Pt4RhV3 (space group Amm2) by MACE-MPA-0 (machine-learned potential) -> bulk modulus 222 GPa
Zn2Zr4ON (space group Amm2) by r²SCAN -> bulk modulus 150 GPa